formula; space group; case; functional; remark; result
L12 FePt3; Pm-3m; Zr_Fe defect, 1 of 8 replaced; r2SCAN+rVV10; "not the ground state; doubtful: it includes the strain energy of another functional's geometry"; energy of substitution -3.2 eV
CoAlF6; R-3; -; LDA; -; "density of electronic states g(E) within roughly 0.2 eV on either side of the Fermi level 0.873 states/eV per atom; spin polarisation near the Fermi level -100 %; highest spin moment of any atom 3.073 Bohr magnetons"
Ti2ZrMoSe8; -; S_Se defect (next to 1 Mo and 2 Ti) in a sheet, 1 of 16 replaced; r2SCAN; -; energy of substitution -0.3 eV
TiMo2Ge6; C222; As_Ge defect (next to 5 Ge, 2 Mo and 3 Ti), 1 of 24 replaced; LDA; doubtful: it includes the strain energy of another functional's geometry; energy of substitution 0.1 eV
BaMg4Pd; Pmma; v_Ba× defect, simulation box of 24 atoms; SG4; -; density of electronic states g(E) within roughly 0.4 eV on either side of the Fermi level 0.588 states/eV per atom
Ag7In2Ga2Sn; Cmmm; -; HSE12s; -; density of electronic states g(E) within roughly 0.4 eV on either side of the Fermi level 0.279 states/eV per atom
Mg3La4Ge (1 1 0) surface; P4/mmm; d_slab = 5.6 Å; HSE06; -; density of electronic states g(E) within roughly 0.2 eV on either side of the Fermi level 0.843 states/eV per atom
TaNb3Ti2C6; C2/m; (100) surface, 9.3 Å film; r2SCAN; -; work function 3.8 eV